DFT results

compound & case & theory & remark & result \\
\hline
Si(001)-(2×1) with SB steps having rebonded edges and H passivation away from the reaction site & reaction CH3* + H* → CH4(g) (recombinative desorption) at two neighbouring rebonded atoms at a step's foot (Si-CH3 and Si-H), 4.73 nm² surface cell & HSE06-D3(BJ)//r2SCAN+rVV10 with a CCSD(T) cluster correction & r2SCAN+rVV10 missed its lab check on barriers; a state with two lone dangling bonds may have a lower, spin-polarized form & energy barrier 3.37 eV \\
amorphous SiO₂ with 4.1 OH/nm² & reaction O-H* + (O)2MoCl3* → (O)3MoCl2* + HCl (later ligand exchange; following O-H* + MoCl5 → O-MoCl4* + HCl and then O-H* + O-MoCl4* → (O)2MoCl3* + HCl; the grafted Mo is bonded to two O of the surface), 1.45 nm² surface cell & HSE06-D3(BJ)//r2SCAN+rVV10 with a ωB97M-V cluster correction & r2SCAN+rVV10 missed its lab check on barriers; one patch of a glass that a learned potential made & energy barrier 1.03 eV; reverse barrier height with respect to the products in their adsorbed state 0.12 eV; energetic span δE, max(E_j − E_i) with state j after state i, desorption included 1.03 eV \\